Computed values

formula, system, functional, remark, result
amorphous Si3N4 functionalized with NH2 (4.3/nm²) and NH (4.3/nm²), "etch step (*N)2SiF2 + HF(g) + H2O(g) → (*N)SiF3 + *NH + H2O(g) (HF breaking the Si-N back bond, with H2O as the proton's relay; once the site has reacted with 1 HF), Si site with initial bond lengths Si-F 1.59, 1.61 Å and Si-N 1.73, 1.75 Å, breaking the 1.73 Å bond, 1.16 nm² cell", transition-state theory on HSE06-D3(BJ)//r2SCAN+rVV10, "r2SCAN+rVV10 missed its lab check on barriers; its edge-sharing tetrahedra may be unusually reactive; one patch of a glass that a learned potential made; one site of one small amorphous model; the surface is metastable, as it has a lower form", common logarithm of the rate coefficient in s⁻¹ for crossing the barrier from the adsorbed state at 25 °C -12.4; common logarithm of the rate coefficient in s⁻¹ for crossing the barrier from the adsorbed state at 250 °C -2.2; common logarithm of the rate coefficient in s⁻¹ for crossing the barrier from the adsorbed state at 600 °C 3.1
"clean strained-Si (001) surface (2×1, −1.5% in-plane strain)", "reaction Ge (adatom) + Si (top layer) → Ge (top layer) + Si (adatom) (an adatom's exchange into the top layer), A = 2.29 nm² per surface cell", transition-state theory on r2SCAN+rVV10, not checked against measurements; a bare dimer is flat rather than buckled in some state; a spin crossing wasn't calculated; its electronic state is in doubt, "decadic logarithm of the kinetic constant for passing over the barrier, k in s⁻¹, at 400 °C 3.4; decadic logarithm of the kinetic constant for passing over the barrier, k in s⁻¹, at 600 °C 5.7; decadic logarithm of the kinetic constant for passing over the barrier, k in s⁻¹, at 800 °C 7.1; decadic logarithm of the kinetic constant for passing over the barrier, k in s⁻¹, at 1000 °C 8.0"
otherwise H-terminated Si(001)-(2×1), "reaction PH2C(CH3)3(g) → PHC(CH3)3* + H* (dissociative adsorption) at the two atoms of one dimer (bare Si and bare Si), A = 2.36 nm² per surface cell", transition-state theory on HSE06-D3(BJ)//r2SCAN+rVV10, r2SCAN+rVV10 missed its lab check on barriers, log10 of the rate coefficient in s⁻¹ for crossing the barrier out of the adsorbed state at 400 °C 8.5; log10 of the rate coefficient in s⁻¹ for crossing the barrier out of the adsorbed state at 600 °C 9.6; log10 of the rate coefficient in s⁻¹ for crossing the barrier out of the adsorbed state at 800 °C 10.2; log10 of the rate coefficient in s⁻¹ for crossing the barrier out of the adsorbed state at 1000 °C 10.7
amorphous SiO2 with 4.1 OH/nm², "reaction O-SiH(NMe2)2* → O-SiH2(NMe2)* + MeN=CH2 (β-hydride elimination; following O-H* + SiH(NMe2)3 → O-SiH(NMe2)2* + HNMe2; the grafted Si is bonded to one O of the surface), A = 1.45 nm² per surface cell", transition-state theory on ωB97M-V//r2SCAN+rVV10, not checked against measurements; one patch of a glass that a learned potential made, "decadic logarithm of the kinetic constant for passing over the barrier, k in s⁻¹, at 100 °C -29.7; decadic logarithm of the kinetic constant for passing over the barrier, k in s⁻¹, at 200 °C -20.9; decadic logarithm of the kinetic constant for passing over the barrier, k in s⁻¹, at 300 °C -15.1; decadic logarithm of the kinetic constant for passing over the barrier, k in s⁻¹, at 400 °C -11.1"
"otherwise H-covered germanium(001)-2×1, strained by +1.5% in-plane", "reaction Cl* + H* → HCl(g) (recombinative desorption) with one atom from each of two neighbouring top atoms that aren't dimerised (GeH-Cl and GeH-H), A = 2.64 nm² per surface cell", transition-state theory on RPBE//r2SCAN+rVV10, r2SCAN+rVV10 missed its lab check on barriers; a lower path may exist, "decadic logarithm of the kinetic constant for passing over the barrier, k in s⁻¹, at 300 °C -1.0; decadic logarithm of the kinetic constant for passing over the barrier, k in s⁻¹, at 400 °C 1.1; decadic logarithm of the kinetic constant for passing over the barrier, k in s⁻¹, at 500 °C 2.7"
hydroxylated α-Al2O3(0001) with 15.3 bridging OH/nm², "reaction O-H* + HfCl4 → O-HfCl3* + HCl (first ligand exchange), A = 1.37 nm² per surface cell", transition-state theory on HSE06-D3(BJ)//r2SCAN+rVV10, r2SCAN+rVV10 missed its lab check on barriers, log10 of the rate coefficient in s⁻¹ for crossing the barrier out of the adsorbed state at 100 °C -0.6; log10 of the rate coefficient in s⁻¹ for crossing the barrier out of the adsorbed state at 200 °C 2.3; log10 of the rate coefficient in s⁻¹ for crossing the barrier out of the adsorbed state at 300 °C 4.2; log10 of the rate coefficient in s⁻¹ for crossing the barrier out of the adsorbed state at 400 °C 5.6